Computed values

Formula; System; Functional; Remark; Transition level above valence band (-2/-3) [eV]; Transition level below conduction band (-2/-3) [eV]
zircon-type ZrSiO₄; Rh_Zr defect; DD-RSH-CAM; "less sure for a partly filled d or f shell; the carriers may be the host's own; a charge may not be stable"; 6.69; 1.31